Calculated properties

With HISS, we obtain for P(C) (site 1 of 6) in trigonal Mo2Hf2C3Si (P3m1) (dopant: P, 5.56%) a density of states within about 0.4 eV of the Fermi level of 0.273 states/eV per atom.

With PBEsol+D3(BJ), we obtain for neutral P(i) in orthorhombic Al4P3As (Amm2) (vs. pure elements, 32 atoms/cell) (remark: doubtful: it includes the strain energy of another functional's geometry) a formation energy of 2.81 eV.

With MS2, we obtain for A15 V3As (Pm-3n) a density of states within about 0.4 eV of the Fermi level of 0.690 states/eV per atom.

Calculations on a (0 1 0)-oriented surface of orthorhombic Cu2AsSe2S (Cmc21) (d_slab = 11.0 Å) with HSE (remark: doubtful: it includes the strain energy of another functional's geometry) yield a surface energy of 0.08 J/m2.

With optPBE-vdW, we obtain for tetragonal Cu2Ni9Nb (P4/mmm) a density of states within about 0.4 eV of the Fermi level of 1.145 states/eV per atom, a spin polarisation near the Fermi level of -32.47 % and a largest spin moment on one atom of 0.521 μB.

With HSE, we obtain for neutral O(i) in rhombohedral Zn2Hg2MgS5 (R3m) (30 atoms per supercell) a largest shift of a host atom of 0.548 Å.

Calculations on a (1 0 0)-oriented surface of tetragonal Pb2BaF5I (P4/nmm) (d_slab = 6.0 Å) with HSE yield a computed band gap of 4.31 eV.

Calculations on neutral V(Pt) in tetragonal Ga5PtRh4 (P4/mmm) (40 atoms per supercell) with GGA-PBEsol yield a density of states within about 0.4 eV of the Fermi level of 0.355 states/eV per atom.

With HSE, we obtain for Ag(Sr) in scheelite-type strontium molybdate (1-in-4 replacement) (remark: doubtful: it includes the strain energy of another functional's geometry) a substitution energy of 8.95 eV.

With r²SCAN+SOC, we obtain for the (11-20) surface of IrB (P-6m2) (10.6 Å film) a density of states within about 0.2 eV of the Fermi level of 0.440 states/eV per atom.

With HISS, we obtain for a (10-11)-oriented surface of rhombohedral Bi4Rh2Mg (R-3m) (d_slab = 11.6 Å) a work function of 4.23 eV.

With WC, we obtain for a (1 0 0)-oriented surface of monoclinic Ni3BaP2 (C2/m) (d_slab = 13.2 Å) (remark: doubtful: it includes the strain energy of another functional's geometry) a surface energy of 1.35 J/m2.

Calculations on neutral V(W) (site 1 of 2) in tetragonal MoW3Si8 (P4/mmm) (48 atoms per supercell) with r²SCAN yield a density of states within about 0.4 eV of the Fermi level of 0.143 states/eV per atom.

With MS0, we obtain for PtCoNiCu3 (Cm) a density of states within about 0.4 eV of the Fermi level of 0.505 states/eV per atom, a spin polarisation near the Fermi level of -27.49 % and a largest spin moment on one atom of 2.120 μB.

With BEEF-vdW, we obtain for triclinic Sn5Cu10Te14I (P1) (remark: doubtful: the average over energy may be far from the value at the Fermi level itself, and can even change the other way) a density of states within about 0.4 eV of the Fermi level of 0.280 states/eV per atom.

With LDA, we obtain for neutral S(Te) in rhombohedral Mo2SSe2Te (R3m) (vs. pure elements, 24 atoms/cell) (remark: doubtful: it includes the strain energy of another functional's geometry) a formation energy of -1.31 eV.